| compound | space group | system | functional | remark | result |
|---|---|---|---|---|---|
| reaction Ta(N(CH3)2)3(NH3)* → Ta(HN(CH3)2)(N(CH3)2)2(NH2)* on N-terminated ε-TaN(10-11) | - | - | harmonic transition-state theory on r2SCAN+rVV10//rev-vdW-DF2 | the same calculation in rev-vdW-DF2 missed its lab check on barriers | log10 of the forward rate constant in s⁻¹ at 200 °C 5.5; log10 of the forward rate constant in s⁻¹ at 300 °C 6.8; log10 of the forward rate constant in s⁻¹ at 400 °C 7.8; log₁₀ of the backward rate constant k_b (s⁻¹) at 300 °C 4.9 |
| InGaZnO4 (amorphous, quench rate = 3 K/ps) | - | O atom (bonded to 1 In, 1 Ga and 2 Zn; 2.98 Å from the defect) at an O vacancy (charge 0; the missing O was bonded to 1 In and 2 Ga; nearest metals Ga at 1.5 Å, Ga at 1.7 Å, In at 2.4 Å, In at 3.2 Å and Ga at 3.6 Å) | r2SCAN | such values missed their lab check; a learned potential made the glass | ¹⁷O quadrupole coupling C_Q (eQV_zz/h) 3.21 MHz; quadrupolar asymmetry parameter η_Q 0.83 |
| surface reaction BH3* + F* ⟶ BH2* + HF* on the W(110) slab | - | - | optB88-vdW//rev-vdW-DF2 | the same calculation in rev-vdW-DF2 missed its lab check | barrier height from the separately adsorbed reactants 1.75 eV |
| the aqueous cleavage of the Si-N bond of Si(NH2)3-NH2 (a cluster model of silicon nitride) by F⁻ with NH4⁺ | - | 3 further explicit waters, etchant at 1 mol/L, its parts already together, an alternative to the lowest path found, associative path | PBE0-D3(BJ)/SMD//B3LYP-D4 | this method missed its lab check; ωB97M-V's Si-N barriers are far below those from measured etch rates | Gibbs energy of activation at 25 °C taken as the largest increase from the reactants or any preceding minimum 44.3 kJ/mol |
| F-atom loss on electron ionization of gaseous SnF2I (products: SnFI⁺ + F + 2 e⁻) | - | - | ωB97M-V//ωB97X-D3(BJ) | not checked against measurements | thermodynamic threshold energy at 0 K 12.08 eV |
| amorphous Al2O3 film surface with an areal OH density of 7.2/nm² | - | reaction O-H* + GeCl4 → O-GeCl3* + HCl, 1.11 nm² supercell, gas pressure 10 Pa | transition-state theory on optB88-vdW//r2SCAN+rVV10 | r2SCAN+rVV10 missed its lab check on sticking probabilities; includes a surface proton's move; one patch of a glass that a learned potential made; the slab has a lower form | Arrhenius activation energy of the reaction from the adsorbed state at 250 °C 0.16 eV; log10 k_fwd (k_fwd in s⁻¹, adsorbed reactant) at 250 °C 10.9 |
| reaction Ir(acac)(CO)2* + O* → Ir(CH3C(O)CC(CH3)O)(CO)2* + OH* on Ir(211) | - | acac: acetylacetonate | rev-vdW-DF2 | this method missed its lab check | barrier height from the separately adsorbed reactants 2.18 eV |
| CH2C(CH)O* → CHC(CH)O* + H* on Ru(10-15) | - | - | rev-vdW-DF2 | this method missed its lab check | forward activation barrier from the adsorbed reactant 0.75 eV |
| a-In-Ga-O (cation ratio In:Ga = 2:1) | - | O atom (bonded to 3 In; 2.76 Å from the defect) at interstitial H (charge -1; as H on metal; nearest metals In at 1.9 Å, Ga at 2.4 Å, In at 2.6 Å, Ga at 2.9 Å and In at 3.0 Å) | LAK on r2SCAN geometries | such values missed their lab check; a learned potential made the glass; usually not the lowest form at this charge | ¹⁷O quadrupole coupling C_Q (eQV_zz/h) 3.74 MHz |
| bare β-Si3N4(0001) | - | etch step HBr(g) → Br (on 1 Si) + H (on 1 N) (HBr splitting its H-Br bond, starting over Si and N), 1.50 nm² cell | r2SCAN+rVV10 | not checked against measurements; no saddle was found; the barrier from the intact adsorbed state is unknown; the surface is metastable, as it has a lower form | activation barrier relative to the initial state 0.00 eV |
| polar dissociation of an isolated GeCl2(NH2)2 molecule to GeCl(NH2)2⁺ and Cl⁻ by electron impact | - | - | B2GP-PLYP-D3(BJ)//ωB97X-D3(BJ) | not checked against measurements | thermodynamic threshold energy at 0 K 7.37 eV |
| diamond cubic silicon | Fd-3m, #227 | Ga–vacancy pair (GaSi–VSi), charge -1, spin 1, about C3v symmetry, nucleus: Si with 3 Si at 2.37 Å, with the most spin, mean of 3 alike | HSE06 | the isotropic part lacks core polarization | A_iso(²⁹Si) -228 MHz; axial spin-dipolar term b of the ²⁹Si A-tensor (A∥ = a_iso + 2b) -19.2 MHz |
| cubic SiC (3C, F-43m) with 6.25% of the silicon atoms replaced by boron (3.0×10²¹ cm⁻³) | - | non-SOC calculation, ordered array of neutral impurities, host at its undoped r2SCAN lattice constants | LAK on r2SCAN geometries | the same calculation in HSE06 missed its lab check | Drude effective mass for an equal density of holes in the rigid bands of the undoped host 0.736 m_0; unscreened intraband plasma energy ħω_p of the dopant-free host with the Fermi level rigidly shifted to the same hole density 2.38 eV |
| rutile germanium dioxide | P4_2/mnm, #136 | N-for-O substitution (NO), charge +2, spin 1/2, about C1 symmetry, nucleus: Ge with 5 O at 1.83 to 1.91 Å and 1 N at 2.04 Å, 2.04 Å from the atom with the most spin | r2SCAN on HSE06 geometries | this charge is never the stable one; the isotropic part lacks core polarization | isotropic ⁷³Ge hyperfine constant 8.45 MHz; b(⁷³Ge) (hyperfine tensor with A∥ = a + 2b) 0.29 MHz |
| adsorbate-free Rh (111) facet | - | Al atom (in AlCl2; bonded to 2 Cl, and to 3 Rh of the surface) of reacted AlCl3 (split into AlCl2 (on Rh) and Cl (on Rh)), coverage 1.01 × 10¹⁴ cm⁻² | PBEsol ΔSCF on r2SCAN+rVV10 geometries | its lab check passed, but had no case like this; its calibration, in a metal, may not carry over; other products may be lower | BE(Al 2p3/2) relative to the Fermi edge with single-line experimental calibration 73.15 eV |
| amorphous Si2N2O with 1.7 NH2, 3.4 OH and 3.4 NH per nm² | - | MoO2Cl2 adsorbed on a full inhibitor layer of (dimethylamino)trimethylsilane (bound by SiMe3(NMe2) + H* → SiC3H9* + C2H7N; 2.5 per nm²), less one molecule per cell,, 1.18 nm² cell | transition-state theory on rev-vdW-DF2//r2SCAN+rVV10 | not checked against measurements; one patch of a glass that a learned potential made; the slab has a lower form; with estimated vibrations | k_B T² d ln k_des/dT for molecular desorption at 400 °C 0.85 eV; log10 of the rate constant for non-dissociative desorption in s⁻¹ at 250 °C 10.6; log10 of the rate constant for non-dissociative desorption in s⁻¹ at 400 °C 12.5 |
| amorphous phase of In-Ga-Zn-O with 3:1:2 cation stoichiometry | - | O atom (bonded to 3 In; 3.26 Å from the defect) at an O vacancy (charge 0; the missing O was bonded to 2 In, 1 Ga and 1 Zn; nearest metals In at 1.5 Å, In at 1.7 Å, Ga at 2.3 Å, Zn at 2.9 Å and Ga at 3.4 Å) | r2SCAN | such values missed their lab check; a learned potential made the glass; includes a lasting rearrangement of the glass | ¹⁷O quadrupole coupling C_Q (eQV_zz/h) 4.24 MHz; quadrupolar asymmetry parameter η_Q 0.56 |
| O-deficient orthorhombic Pca2_1 ZrO2 with uncompensated vacancies on 1.56% of the O sites | - | (111)-oriented layer strained 0% along both in-plane axes, Zr32O63 cell | r2SCAN | not checked against measurements | unit-cell edge length a 5.281 Å; cell length b 5.074 Å; c 5.090 Å |
| Sb-doped ZnO (P63mc, 6.25% of Zn sites substituted, 2.6×10²¹ cm⁻³) | - | periodic array of neutral dopants, at the undoped r2SCAN lattice, site symmetry 1, no spin-orbit coupling | r2SCAN | not checked against measurements; another form is close in energy, and other methods may prefer it | electron–dopant coupling strength (RMS matrix element × cell volume, Δk = 0.60 Å⁻¹, 1.05 eV from the CB edge) 180 eV Å³ |
| hydroxylated (001)-oriented monoclinic HfO2 surface with 7.6 × 10¹⁴ bridging OH/cm² | - | band of the antisymmetric C-H stretch of CH3 bonded to Si (6 modes per cell) at the reacting site after the step O-H* + SiMe3(NMe2) → O-SiMe3* + HNMe2, 1.1 nm² per periodic cell | rev-vdW-DF2 | such values missed their lab check in r2SCAN+rVV10; the product may have lower forms | intensity-weighted ⟨ν̃_harm⟩ 3008 cm^-1 |
| amorphous phase of In-Ga-Zn-O with 4:1:1 cation stoichiometry | - | O atom (bonded to 3 In; to 3 In and 1 Zn without the defect; 3.46 Å from the defect) at interstitial H (charge -1; as H on metal; nearest metals In at 1.8 Å, In at 2.5 Å, In at 2.9 Å, Zn at 3.3 Å and Zn at 3.5 Å) | r2SCAN | such values missed their lab check; a learned potential made the glass; usually not the lowest form at this charge; includes a lasting rearrangement of the glass | ¹⁷O quadrupole coupling C_Q (eQV_zz/h) 4.78 MHz; quadrupolar asymmetry parameter η_Q 0.63 |
| amorphous SiO2 surface model (OH coverage = 4.1 nm⁻²) | - | band of the bend of OH bonded to Si (mixed with the Si-O stretch of OH bonded to Si; motion of the slab's own bonds; the higher in wavenumber of 2 such; one mode per cell) at the reacting site after the step O-H* + O-SiMe2(NMe2)* → (O)2SiMe2* + HNMe2 (earlier: SiMe2(NMe2)2 binds at O-H and loses NMe2 as HNMe2), 1.5 nm² per periodic cell | rev-vdW-DF2 | such values missed their lab check in r2SCAN+rVV10; one small patch, and a learned potential made the glass; the product may have lower forms | harmonic frequency 1037 cm^-1 |
| 4H-silicon carbide | P6_3mc, #186 | Mn-for-Si substitution (MnSi), at a hexagonal (h) Si lattice site, total spin moment 2 μB in the +1 charge state and 3 μB in the 0 charge state | HSE06 + one-dimensional multiphonon theory | from an extrapolated curve; other routes probably dominate; such values missed their lab check badly, and real capture can be far faster | direct multiphonon electron capture cross-section at 300 K, charge state +1 5.5e-23 cm²; direct multiphonon electron capture cross-section at 150 K, charge state +1 4.2e-23 cm²; direct multiphonon electron capture cross-section at 450 K, charge state +1 1.7e-22 cm²; direct multiphonon rate coefficient for electron capture at T = 300 K into the defect with initial charge q = +1 1.1e-15 cm³/s; local Arrhenius activation energy of the electron-capture cross-section σ_n at about 300 K, trap charge +1 before capture 0.05 eV |
| antiparallel bilayer SnSe2 with AbC AcB stacking | - | registry given bottom first, anions in caps, symmetric dual-gate FET doping, electronic T = 300 K, frozen ions, top-minus-bottom vacuum offset with both sides extrapolated to the slab center (halfway between the outermost atoms) | rev-vdW-DF2 | the same calculation in r2SCAN+rVV10 missed its lab check | electrostatic potential step Δφ at a 2D hole density of 3×10¹³ cm⁻² 13.5 mV; electrostatic potential step Δφ at a 2D hole density of 1×10¹³ cm⁻² 22.9 mV; electrostatic potential step Δφ at a 2D hole density of 0.3×10¹³ cm⁻² 28.6 mV; built-in potential step without free carriers 31.7 mV; potential step at an n-type carrier density of 0.3×10¹³ cm⁻² 26.8 mV; potential step at an n-type carrier density of 1×10¹³ cm⁻² 16.4 mV |